crystal; space group; functional; formation energy [eV/atom]
NiPtSi4; R-3m; PET-OMat-S (machine-learned potential); -0.36